Calculated properties

Compound; Symmetry; Case; Method; Remark; Result
Ti3Cu2Ga; P4/mmm; (110) surface, 5.9 Å film; DFT-LDA; -; density of states within about 0.2 eV of the Fermi energy 1.297 states/eV per atom
Cu₄Pd₈AlMg₁₉; Cm; -; HISS; -; density of states within about 0.4 eV of the Fermi energy 0.275 states/eV per atom
AuSrBa₄; P2₁/m; (110) surface, 10.6 Å film; HSE; -; calculated bandgap 0.00 eV
Ti₂Te₂P; R3̄m; sheet, 1 layer; DFT-LDA; -; WF 5.18 eV
Ti₂ScLiO₆; Pmc2₁; neutral Ti-on-Sc antisite defect (TiSc), 40-atom cell; r2SCAN+D3(BJ)-ATM; -; "calculated largest gap near E_F 3.114 eV; calculated electronic gap between occupied and empty levels 0.422 eV"
Al₄GaInAs₆; Pm; -; DD-RSH-CAM; -; "calculated largest gap near E_F 1.971 eV; calculated electronic gap between occupied and empty levels 1.971 eV"
Au₃Pt; P4/mmm; -; TM; -; "density of states within about 0.2 eV of the Fermi energy 0.400 states/eV per atom; average electron speed at the Fermi level 8.222 10⁵ m/s"
ordered Sn₀.₁₂₅Ge₀.₆₂₅Si₀.₂₅; I4̄; Pb incorporated on the Sn sublattice (PbSn), 1 in 5; HSE; doubtful: it includes the strain energy of another functional's geometry; ΔE_sub 0.60 eV
Nb₂SrBa₃O₉; P3̄m1; As incorporated on the O sublattice (AsO) (6-fold site), 1 in 18; DFT-LDA; doubtful; "net magnetic moment of the simulation cell (spin only) 0.118 Bohr magnetons; largest on-site spin moment 0.043 Bohr magnetons"
Ga₆InP₂As₅; Cm; neutral As-on-Ga antisite defect (AsGa) (site 1 of 6), 28-atom cell, from the pure elements; PBEsol+D3(BJ); doubtful: it includes the strain energy of another functional's geometry; formation energy E_f 2.08 eV
Rh₂Mo; Cmcm; neutral Rh-on-Mo antisite defect (RhMo), 36-atom cell; GGA-PBEsol; -; density of states within about 0.4 eV of the Fermi energy 0.783 states/eV per atom
TaNaOCl₄; C2/m; sheet, 1 layer; r2SCAN+rVV10; -; cleaving energy 0.20 J m⁻²
PdRb₂Br₄Cl₂; I4/mmm; -; sX-LDA; -; electron effective mass m* 0.55 mₑ
Rh₂RuYC; P4/mmm; neutral Ru-on-Rh antisite defect (RuRh), 30-atom cell; HSE; -; density of states within about 0.4 eV of the Fermi energy 0.394 states/eV per atom
Ga₉NAs₈; P31m; neutral native As interstitial (Asᵢ), 36-atom cell, from the pure elements; PET-OMat-S (machine-learned potential); -; formation energy E_f 2.02 eV
ordered Cd₀.₁₂₅Zn₀.₈₇₅O; Pmm2; N incorporated on the O sublattice (NO) (site 1 of 5), 1 in 16; r²SCAN; -; "net magnetic moment of the simulation cell (spin only) 1 Bohr magnetons; largest on-site spin moment 0.436 Bohr magnetons"